According to harmonic transition-state theory on optB88-vdW//rev-vdW-DF2, the reaction Rh(EtCp)(cod)* → Rh(cyclo[CCH2CH2CHCHCH2CH2CH])(EtCp)* + H* on Rh(211) precovered with 1.1 (EtCp) per nm² (1.78 nm² cell, cod: 1,5-cyclooctadiene) (remark: the same calculation in rev-vdW-DF2 missed its lab check on clean surfaces' barriers; an adsorbate's ring lies on the surface, and has nearly left its metal; DFT didn't follow the whole path; may be too fast, as any rise to the separated fragments isn't counted) has a log10 k_fwd (s⁻¹) at 200 °C of 7.3, a log10 k_fwd (s⁻¹) at 300 °C of 8.1 and a log10 k_fwd (s⁻¹) at 400 °C of 8.7.
According to harmonic transition-state theory on rev-vdW-DF2, H elimination from AlH3(N(CH3)3)* on Ru(0001) precovered by 5.9 Cl/nm², yielding AlH2(N(CH3)3)* + H* (periodic surface cell of 1.02 square nanometres) (remark: this method missed its lab check on clean surfaces' barriers; no saddle, as the path falls straight to the products; may be too fast, as any rise to the separated fragments isn't counted) has a log10 k_fwd (s⁻¹) at 200 °C of 12.3, a log10 k_fwd (s⁻¹) at 300 °C of 12.2, a log10 k_fwd (s⁻¹) at 400 °C of 12.2 and a base-10 logarithm of the reaction probability per incident gas molecule at 300 °C, if not blocked by the layer of 0.0.
According to harmonic transition-state theory on RPBE//rev-vdW-DF2, F* + NH3* → HF* + NH2* on Al-terminated NiAl(100) (remark: a lower minimum lies just before the saddle; a reactant or product has no intact minimum) has a lg(k_f/s⁻¹) at 200 °C, site-normalised, unit coverages of -6.6, a lg(k_f/s⁻¹) at 300 °C, site-normalised, unit coverages of -3.4 and a lg(k_f/s⁻¹) at 400 °C, site-normalised, unit coverages of -1.1.
According to harmonic transition-state theory on r2SCAN+rVV10//rev-vdW-DF2, SiCl4* ⟶ SiCl3* + Cl* on a 9.0 nm⁻² Cl-precovered, Si-terminated CoSi2(111) surface (periodic surface cell of 1.12 square nanometres) (remark: the same calculation in rev-vdW-DF2 missed its lab check on clean surfaces' barriers; the surface itself rearranges; the barrier may be too high, as the path starts above the reactants' lowest state; the saddle has no imaginary mode on a rigid slab; the layer rearranges into a higher form than its reference, and a lower one may exist; may include a further rebuilding of the surface; the saddle is mainly another motion than the bond's breaking; may be too fast, as any rise to the separated fragments isn't counted) has a log10 k_fwd (s⁻¹) at 200 °C of -30.9, a log10 k_fwd (s⁻¹) at 300 °C of -23.5 and a log10 k_fwd (s⁻¹) at 400 °C of -18.2.
At the harmonic transition-state theory on rev-vdW-DF2 level, the reaction RuCl2(CO)3* + AlH3* → RuCl(CO)3* + AlH3Cl* on Al/Ru-terminated RuAl(110) (remark: this method missed its lab check on barriers; a much lower path may exist; the path's real top is probably higher; only an estimate, as no saddle converged) shows a lg(k_f/s⁻¹) at 200 °C, site-normalised, unit coverages of -11.0, a lg(k_f/s⁻¹) at 300 °C, site-normalised, unit coverages of -6.8, a lg(k_f/s⁻¹) at 400 °C, site-normalised, unit coverages of -3.8 and a log10 of the reverse rate constant in s⁻¹ at 300 °C, per site at unit coverages of -9.6.
According to harmonic transition-state theory on rev-vdW-DF2, scission of surface-bound SiH(CH3)3 into surface-bound SiH(CH3)2 and CH3 on Ir(111) predosed with F to 11.6 atoms/nm² (periodic surface cell of 1.03 square nanometres) (remark: this method missed its lab check on clean surfaces' barriers; an adsorbed state may be short-lived; only an estimate, as no saddle converged; may be too fast, as any rise to the separated fragments isn't counted) has a log10 k_fwd (s⁻¹) at 200 °C of 5.2, a log10 k_fwd (s⁻¹) at 300 °C of 6.2 and a log10 k_fwd (s⁻¹) at 400 °C of 6.9.
At the harmonic transition-state theory on r2SCAN+rVV10//rev-vdW-DF2 level, the reaction SiFCH3* → SiCH3* + F* on Ni/Si-terminated NiSi(010) (axes b < a < c) (remark: the same calculation in rev-vdW-DF2 missed its lab check on barriers) shows a log10 k_fwd (s⁻¹) at 200 °C of 9.3, a log10 k_fwd (s⁻¹) at 300 °C of 9.8, a log10 k_fwd (s⁻¹) at 400 °C of 10.2 and a log10 of the reverse rate constant in s⁻¹ at 300 °C, per site at unit coverages of 6.0.
According to harmonic transition-state theory on RPBE//rev-vdW-DF2, the cleavage of CH3CHCHC(CH3)O* into CH3CCHC(CH3)O* and H* on the Al/Cu-terminated (101) surface of θ-phase CuAl2 has a log10 k_fwd (s⁻¹) at 200 °C of 2.3, a log10 k_fwd (s⁻¹) at 300 °C of 4.3, a log10 k_fwd (s⁻¹) at 400 °C of 5.7 and a log₁₀ of the surface reaction probability per collision from the gas phase at 300 °C of -10.0.
According to harmonic transition-state theory on optB88-vdW//rev-vdW-DF2, HCHO* → CH2* + O* on Mo(110) precovered with 3.6 PF3/nm² (periodic surface cell of 1.12 square nanometres) (remark: the same calculation in rev-vdW-DF2 missed its lab check on clean surfaces' barriers) has a log10 k_fwd (s⁻¹) at 200 °C of 9.3, a log10 k_fwd (s⁻¹) at 300 °C of 10.0, a log10 k_fwd (s⁻¹) at 400 °C of 10.5 and a log10 of the reverse rate constant in s⁻¹ at 300 °C, per site at unit coverages of -4.9.
At the harmonic transition-state theory on optB88-vdW//rev-vdW-DF2 level, the reaction AlI* → Al* + I* on Al-terminated Ni2Al3(10-11) (remark: the same calculation in rev-vdW-DF2 missed its lab check on barriers) shows a log10 k_fwd (s⁻¹) at 200 °C of 10.6, a log10 k_fwd (s⁻¹) at 300 °C of 10.9, a log10 k_fwd (s⁻¹) at 400 °C of 11.2, a log10 of the reverse rate constant in s⁻¹ at 300 °C, per site at unit coverages of 6.9 and a log₁₀ of the surface reaction probability per collision from the gas phase at 300 °C of 0.0.
According to harmonic transition-state theory on r2SCAN+rVV10//rev-vdW-DF2, the reaction TiBr4* + H* → TiBr3* + HBr* on Si/Ti-terminated C54-TiSi2(131) (axes a < b < c) (remark: the same calculation in rev-vdW-DF2 missed its lab check on barriers; the path's real top is probably higher; probably too high; only an estimate, as no saddle converged) has a lg(k_f/s⁻¹) at 200 °C, site-normalised, unit coverages of 0.6 and a log10 of the reverse rate constant in s⁻¹ at 300 °C, per site at unit coverages of 8.9.